We ran HSE06 hybrid DFT on orthorhombic MgPb2SbAs (Cmc21, #36) and found that its formation energy is -0.18 eV per atom.
When rhombohedral Cd3BeTe3S (R3m, #160) is calculated with TPSS (remark: doubtful: it includes the strain energy of another functional's geometry), the formation energy is -0.42 eV per atom.
When rhombohedral ZrSnTiS3Se3 (R3, #146) is calculated with r2SCAN+D3(BJ), the formation energy is -1.16 eV per atom.
When KCuF6 (R-3) is calculated with MS1, the formation energy is -1.44 eV per atom.
When GeTiO3 (Pm-3m) is calculated with r2SCAN meta-GGA, the formation energy is -2.15 eV per atom.
When tetragonal titanium tantalum germanide Ti4TaGe5 (P4/mmm, #123) is calculated with r2SCAN meta-GGA, the formation energy is -0.32 eV per atom.
When monoclinic rubidium potassium silver carbide RbK2Ag3C6 (C2/m, #12) is calculated with r2SCAN meta-GGA, the formation energy is 0.26 eV per atom.
When rhombohedral calcium lead bismuth oxide Ca2PbBiO6 (R3, #146) is calculated with DFT-LDA (remark: doubtful: it includes the strain energy of another functional's geometry), the formation energy is -2.10 eV per atom.
When tetragonal Nb-Ru compound NbRu8 (I4/mmm, #139) is calculated with SevenNet-0 (machine-learned potential), the formation energy is -0.03 eV per atom.
When orthorhombic sodium palladium oxide Na2Pd3O4 (Immm, #71) is calculated with DFT (PBEsol), the formation energy is -0.87 eV per atom.
We ran vdW-DF-cx on orthorhombic scandium silver hafnium selenide ScAgHfSe4 (Imma, #74) (remark: doubtful: it includes the strain energy of another functional's geometry) and found that its formation energy is -1.23 eV per atom.
When orthorhombic Ca-Mg-Ru compound Ca2MgRu2 (Immm, #71) is calculated with HSE06 hybrid DFT, the formation energy is 0.01 eV per atom.
When orthorhombic Zn4Sn4Te3Se5 (Cmm2, #35) (Cmm2 ordered phase, 25% dissimilar pairs) is calculated with MACE-MPA-0 (machine-learned potential) (remark: doubtful: it includes the strain energy of another functional's geometry), the formation energy is -0.39 eV per atom.
When tetragonal manganese phosphide Mn5P3 (I4/mcm, #140) is calculated with r2SCAN meta-GGA, the formation energy is -0.46 eV per atom.
When orthorhombic hafnium vanadium tantalum carbide HfV2Ta6C6 (Immm, #71) is calculated with PET-MAD-S 1.6 (machine-learned potential), the formation energy is -0.69 eV per atom.
We ran DFT (PBEsol) on In5BP2As4 (P4mm) and found that its formation energy is 0.18 eV per atom.
We ran HSE06 hybrid DFT on trigonal Ge3Si8C (P3m1, #156) (remark: doubtful: it includes the strain energy of another functional's geometry) and found that its formation energy is 0.23 eV per atom.
When tetragonal V-Pd-Au-Ni compound V2PdAuNi8 (P-4m2, #115) is calculated with r2SCAN meta-GGA (remark: doubtful: it includes the strain energy of another functional's geometry), the formation energy is -0.07 eV per atom.
We ran MACE-MPA-0 (machine-learned potential) on cubic strontium tin sulfide Sr3SnS (Pm-3m, #221) and found that its formation energy is -1.05 eV per atom.
When TaZr3SnO10 (R3m) is calculated with SCAN (remark: doubtful: it includes the strain energy of another functional's geometry), the formation energy is -3.15 eV per atom.
We ran DFT (PBEsol) on PdPt6Ni5 (Immm) and found that its formation energy is -0.07 eV per atom.
When trigonal Fe-In compound Fe2In (P-3m1, #164) is calculated with revTPSS (remark: doubtful: it includes the strain energy of another functional's geometry), the formation energy is 0.17 eV per atom.
When orthorhombic lithium cobalt nitride Li4CoN2 (Immm, #71) is calculated with DFT (PBEsol), the formation energy is -0.31 eV per atom.
We ran DFT (PBEsol) on tetragonal Co-Pt-Zn compound CoPt2Zn (P4mm, #99) and found that its formation energy is -0.16 eV per atom.
We ran MACE-MPA-0 (machine-learned potential) on orthorhombic Li3AsSSe3 (Amm2, #38) (Cm ordered phase, 42% dissimilar pairs) (remark: doubtful: it relaxed to a cell whose proportions differ from the given one's by over 8%) and found that its formation energy is -0.61 eV per atom.
We ran DFT-LDA on triclinic sodium tin bromide NaSnBr3 (P1, #1) (remark: doubtful: it includes the strain energy of another functional's geometry) and found that its formation energy is -1.41 eV per atom.
We ran RPA@r2SCAN on orthorhombic aluminum gallium nitride AlGa3N4 (Pmm2, #25) and found that its formation energy is -0.87 eV per atom.
We ran r2SCAN+SOC on monoclinic La-Ru-Sn compound La3Ru2Sn3 (C2/m, #12) and found that its formation energy is -0.68 eV per atom.
When tetragonal iridium lithium copper germanide Ir8Li3CuGe4 (I4/mmm, #139) is calculated with HSE06 hybrid DFT, the formation energy is -0.30 eV per atom.
When monoclinic Ir-In-Sn compound Ir4In3Sn3 (P2/m, #10) is calculated with r2SCAN meta-GGA, the formation energy is -0.23 eV per atom.
When tetragonal calcium lithium platinum germanide Ca2LiPt4Ge3 (P-4m2, #115) is calculated with r2SCAN meta-GGA, the formation energy is -0.87 eV per atom.
We ran HSE06 hybrid DFT on orthorhombic lead magnesium tin sulfide PbMgSn2S4 (Cmmm, #65) and found that its formation energy is -0.64 eV per atom.